rev-vdW-DF2 gives Al₄BSb₅ [R3m, rhombohedral] a density of states within about 0.2 eV of the Fermi level of 0.038 states/eV per atom.
DFT-PBEsol gives Ca2CuN2 [C2/m] a lowest optical phonon at the zone centre (negative if imaginary) of 116.3 cm⁻¹.
DD-RSH-CAM predicts that aluminum tetraoxycarbide [Cmc2₁, orthorhombic] (uniaxial [001] strain of +1.5%) has a theoretical smallest direct gap of 6.726 eV.
DFT (LDA) gives CrRh₂ [Immm, orthorhombic] (in the unit cell of MoRh₂) a density of states within about 0.2 eV of the Fermi level of 1.463 states/eV per atom, a mean Fermi velocity of 2.927 10⁵ m/s and a largest spin moment on one atom of 0.000 μB.
PET-OMAD-S (machine-learned potential) gives Ru7Ir [P-6m2] a shear modulus (Hill average) of 193.9 GPa, a Young's modulus (Hill average) of 487.2 GPa, an elastic constant C11 of 600.6 GPa, an elastic constant C12 of 180.7 GPa, an elastic constant C13 of 199.6 GPa and an elastic constant C33 of 641.6 GPa.
PET-OMAD-S (machine-learned potential) gives NaLiSrBr₄ [Cm, monoclinic] (1 GPa) (remark: without LO-TO splitting) a highest zone-center phonon frequency of 265 cm⁻¹.
DFT-HSE06 predicts that Be₂Cd₃STe₄ [R3m, rhombohedral] (remark: without LO-TO splitting) has a highest zone-center phonon frequency of 522 cm⁻¹.
DFT-r2SCAN gives KHO [Cmc2₁, orthorhombic] a static dielectric constant of 8.
DFT-HSE06 gives Pd₂InCu₃ [P4/mmm, tetragonal] a theoretical band gap of 0.0 eV.
DFT-HSE06 gives GaAl₃As₂BiSb [Cm, monoclinic] a volume of 26 Å³ per atom.
DFT-HSE06 gives NiCu₂ [C2/m, monoclinic] (in the unit cell of PtCu₂) a theoretical band gap of 0.0 eV.
mBEEF predicts that TaNbSi₃C₅ [P3m1, trigonal] (6 GPa) (remark: doubtful: the average over energy may be far from the value at the Fermi level itself, and can even change the other way) has a density of states within about 0.2 eV of the Fermi level of 0.321 states/eV per atom.
DFT-r2SCAN predicts that Ti₂V₂CN [Imm2, orthorhombic] has an electron-phonon coupling constant λ of 0.313 and an electrons' mean free path at 300 K of 5.253 nm.
SCAN+rVV10 gives LaBiO₂Te [I4mm, tetragonal] a formation energy of -2.1 eV per atom.
DFT-PBEsol gives MgMoN₂ [P6₃/mmc, hexagonal] (remark: without LO-TO splitting) a highest zone-center phonon frequency of 781 cm⁻¹.
DFT-HSE06 gives TiCo₃B [Pm3̄m, cubic] a volume of 10 Å³ per atom.